Computed values

With DFT (PBE), we obtain for pentaniobium trisilicide (#140) a density of 7.02 g/cc, an energy above the convex hull of competing phases of -56 meV/atom, a cohesive energy (E_coh) of 6.76 eV atom⁻¹ and a density of states at the Fermi energy of 0.41 per eV per atom. In experiments on Nb5Si3 (I4/mcm), the density is 7.15 g/cm³ (β, W5Si3 type). Calculations on YRhO3 (#167) with DFT (r2SCAN) yield a density of 6.98 g/cc, an energy above the convex hull of competing phases of 96 meV/atom and a cohesive energy (E_coh) of 5.96 eV atom⁻¹. Calculations on Rb5GdO4 (Pmmn) with DFT (r2SCAN) (remark: the magnetic order is undecided) yield a maximum magnetic moment on an individual atom of 6.81 μ_B, a saturation magnetization of 0.32 T and a ferromagnetic stabilization energy relative to the lowest competing magnetic order of 0.0 meV per magnetic atom. Calculations on Zr5Ge2Si (#63) with DFT (r2SCAN) yield an atomic volume of 19.7 A^3/atom. With DFT (r2SCAN), we obtain for KNaMoO4 (#63) an atomic volume of 16.8 A^3/atom. With DFT (PBE), we obtain for a Ti2Ta(103) slab (#139) a work function of 4.34 eV. With hybrid DFT (HSE06), we obtain for Cs3Cu2I5 (#62) a computed smallest direct gap of 3.85 eV. Experiment gives it a band gap of 3.8 eV (single crystal). Calculations on La2Ni2I (#187) (face: (0 0 1)) with r²SCAN, with faces that a learned potential relaxed and DFT didn't yield a nanoparticle formation energy ΔEf at a size of 5 nm, using slab models relaxed only with a machine-learned interatomic potential of -0.596 eV atom⁻¹. Calculations on Hg5In5Sb6Te4 (#115) with DFT (PBE) yield a formation energy per atom of -0.11 eV atom⁻¹. Calculations on SrZrN2 (R-3m) with DFT (r2SCAN) yield a density of 5.89 g/cc, an energy above the convex hull of competing phases of -85 meV/atom and a cohesive energy (E_coh) of 5.83 eV atom⁻¹. Calculations on a NdRhSn2(010) slab (#63) with RPBE yield a ΔE_H (RPBE) of -0.10 eV, a DFT-RPBE CH3 adsorption energy of 0.77 eV and a relative adsorption energy Ead(H) − Ead(CH3) at the RPBE level of -0.87 eV. Calculations on chalcopyrite BeSiP2 with r²SCAN+rVV10 yield an atomic volume of 16.6 A^3/atom.